Simulation summary

r²SCAN+rVV10 gives GdLu$_3$S$_6$ in P2$_1$/m, monoclinic a shear modulus μ of 41 GPa and a Young's modulus of elasticity of 105 GPa. rev-vdW-DF2 gives α-GeSe a density ρ of 5.46 g/cm^3 and a formation energy ΔE$_{cp}$ relative to the most competing phases of 12 meV/atom. As measured, it has a density of 5.6 g/cm³ (orthorhombic, 298 K). diffusion Monte Carlo on cohesion (with LDA's fixed nodes) gives Zr2N2S in P-3m1 an E$_{coh}$ (DMC) of 6.91 eV atom⁻¹. HSE06 hybrid DFT predicts that Rb$_3$AcBr$_6$ in P2$_1$/c, monoclinic has a computed minimum direct band gap of 5.73 eV. r²SCAN+rVV10 predicts that CsCuCl$_3$ in P2$_1$2$_1$2$_1$, orthorhombic (remark: the magnetic order is undecided) has a maximum on-site magnetic moment of 0.57 Bohr magnetons, a saturation magnetic polarisation J$_s$ of 0.00 T and a ferromagnetic stabilization energy relative to the lowest competing magnetic order of 0.0 meV per magnetic atom. Experiment gives CsCuCl3 (hexagonal, P6122) an ordered moment of 0.58 μB (for Cu, 4.2 K). r2SCAN meta-GGA gives Mn$_3$Se$_2$S in Cmcm, orthorhombic a density ρ of 5.21 g/cm^3, a formation energy ΔE$_{cp}$ relative to the most competing phases of 27 meV/atom and a cohesive energy of 3.92 eV atom⁻¹. DFT (PBE) gives Mo4CrB14 in R-3m a magnetization M of 0.0 Bohr magnetons per atom. r2SCAN meta-GGA predicts that Mg(BrO3)2 in Fdd2 has a formation energy of -0.4 eV atom⁻¹.